DFT results

HfZrO4 (Pc), neutral Zr vacancy, 24-atom cell, from the pure elements; GGA-PBEsol; energy of formation: 16.22 eV
3R-MoSe2, neutral Mo_i center, 36-atom cell, Se-rich; SevenNet-l3i5 (machine-learned potential) (remark: doubtful: it includes the strain energy of another functional's geometry); energy of formation: 4.61 eV
tetragonal HfSnO4 (I41md, #109), neutral Vac_O center (next to 2 Hf and 1 Sn), 24-atom cell, from the pure elements; r²SCAN; energy of formation: 4.97 eV
trigonal WMoSe2Te2 (P3m1, #156), neutral H_i center, 24-atom cell, from the pure elements; GGA-PBE (remark: doubtful: it includes the strain energy of another functional's geometry); energy of formation: 0.84 eV
TaNbV2O10 (Pm), neutral O vacancy (site 8 of 8), 28-atom cell, from the pure elements; GGA-PBE; energy of formation: 2.27 eV
half-Heusler LaPtBi (F-43m), neutral H interstitial, 24-atom cell, from the pure elements; GGA-PBEsol (remark: doubtful); energy of formation: 0.57 eV
Cd2TeS (P-4m2), neutral Te vacancy, 32-atom cell, from the pure elements; DFT-LDA (remark: doubtful: it includes the strain energy of another functional's geometry); energy of formation: 2.82 eV
monoclinic TaNbP2 (Cm, #8), neutral Ta_i center, 36-atom cell, from the pure elements; r2SCAN+SOC (remark: doubtful: it includes the strain energy of another functional's geometry); energy of formation: 6.25 eV
AlInO3 (R3c), neutral Al-on-In antisite, 40-atom cell, from the pure elements; GGA-PBEsol; energy of formation: -3.13 eV
CdAs2O6 (P-31m), neutral As interstitial, 27-atom cell, from the pure elements; GGA-PBEsol; energy of formation: 5.05 eV
monoclinic Ga3AsSb2 (Cm, #8), neutral Sb_As center, 30-atom cell, from the pure elements; GGA-PBE (remark: doubtful); energy of formation: 0.37 eV
hexagonal Co2Al5 (P63/mmc, #194), neutral Al_Co center (6-fold site), 28-atom cell, Co-rich; GGA-PBEsol; energy of formation: 4.51 eV
orthorhombic SnSi7 (Amm2, #38), neutral Vac_Sn center, 32-atom cell, Sn-rich; PET-OMat-S (machine-learned potential); energy of formation: 2.38 eV
tetragonal Cu2ZnHfS4 (I-4, #82), neutral Cu_Hf center, 32-atom cell, from the pure elements; GGA-PBEsol; energy of formation: 3.93 eV
Ga6N5P (Cm), neutral Ga vacancy (site 2 of 6), 24-atom cell, from the pure elements; r²SCAN; energy of formation: 6.17 eV
orthorhombic Ti2SiGe (Pmmm, #47), neutral Vac_Si center, 32-atom cell, from the pure elements; MACE-MPA-0 (machine-learned potential); energy of formation: 1.64 eV